Calculated properties

## unsupported 8-cation-layer Hf0.5Zr0.5O2 (101) slab cleaved from the tetragonal P42/nmc phase, alternating Hf/Zr planes, 2 F substituting for each of 4 O per 45 Å² per side, indexed to a 3.6 × 3.6 × 5.2 Å cell
PBEsol on r²SCAN+rVV10 geometries results
remark: not checked against measurements; the film left that phase as it relaxed, and what it became depends on the search
surface excess energy per unit area, averaged over the top and bottom surfaces and referenced to the crystal and free HF and H2O at 0 K: -1.064 J/m2
E_form referenced to monoclinic P21/c bulk and free molecular HF and H2O at 0 K: -80.5 meV per cation
total-energy change per oxygen atom of the bare film replaced by 2 F, with uptake of HF and release of H2O (exothermic if negative): -1.604 eV
magnitude of the vacuum-level offset between the two faces: 0.32 eV

## substrate-free HfO2 film with a thickness of 5 cation layers, cut parallel to the (111) plane of the polar Pca21 crystal, polar along c, each face carrying 2 × 2 F in place of 2 O per 45 Å²
LDA on r²SCAN+rVV10 geometries results
remark: not checked against measurements; includes the effect of the field from its faces' net charge; it may have no barrier to the lower form; only metastable
surface excess energy per unit area, averaged over the top and bottom surfaces and referenced to the crystal and free HF and H2O at 0 K: 0.117 J/m2
E_form referenced to monoclinic P21/c bulk and free molecular HF and H2O at 0 K: 81.4 meV per cation
total-energy change per oxygen atom of the bare film replaced by 2 F, with uptake of HF and release of H2O (exothermic if negative): -2.175 eV

## freestanding ZrO2 membrane with (001) faces and 2 cation layers, derived from the antipolar orthorhombic Pbca polymorph, indices in the a, b, c = 10.1, 5.3, 5.1 Å setting, adsorbate-free
PBEsol on r²SCAN+rVV10 geometries results
remark: not checked against measurements; the film left that phase as it relaxed, and what it became depends on the search
surface excess energy per unit area relative to the parent crystal, averaged over both sides: 1.285 J/m2
ΔE vs. bulk monoclinic (P21/c): 1103.2 meV per cation
magnitude of the vacuum-level offset between the two faces: 0.00 eV